TiIrSi2 in Pmn21, (100) surface, 3.9 Å film; PET-OMat-S (machine-learned potential); surface energy: 1.43 J/m²
A15 Nb3Ge in Pm-3n, Al substituting for Ge, 1 in 8; PET-OMat-S (machine-learned potential); substitution energy: 0.44 eV
monoclinic Pt2SSe2Te in Pm, No. 6, Bi substituting for Te (BiTe), 1 in 4; PBE+D3(BJ); density of states within about 0.4 eV of the Fermi level: 0.290 states/eV per atom
rhombohedral Cs4Au7Sn2 in R-3m, No. 166; DFT (PBEsol); density of states within about 0.4 eV of the Fermi level: 0.258 states/eV per atom
trigonal TiTa2 in P-3m1, No. 164, (0001) slab, 14.1 Å film; DFT (PBE) (remark: doubtful: it includes the strain energy of another functional's geometry); surface energy: 2.71 J/m²
tetragonal Ti2TaAl5 in P4/mmm, No. 123, neutral Ta on the Ti site (TaTi) (next to 12 Al), 32-atom cell, from the pure elements; DFT (PBEsol); formation energy: 0.62 eV
Ti3Sn in Cmcm; DFT (PBE); volume: 18.0 Å³ per atom
trigonal TaMoN2 in P-3m1, No. 164, C substituting for N (CN), 5.56% C; DFT (PBE); density of states within about 0.4 eV of the Fermi level: 0.376 states/eV per atom
NbHfTe4 in P-6m2; rev-vdW-DF2; density of states within about 0.4 eV of the Fermi level: 0.642 states/eV per atom
tetragonal SnCuO2 in P4mm, No. 99, sheet, 2 layers; PBE+D3(BJ) (remark: doubtful); density of states within about 0.2 eV of the Fermi level: 0.287 states/eV per atom
YAuZn4 in P6/mmm, (11-20) surface, 4.4 Å film; DFT (PBE); surface energy: 0.90 J/m²
tetragonal Sr2MnO4 in I4/mmm, No. 139, (001) slab, 12.5 Å film; AM05 (remark: not the ground state; doubtful); density of states within about 0.2 eV of the Fermi level: 0.147 states/eV per atom; spin polarisation near the Fermi level: 99.35 %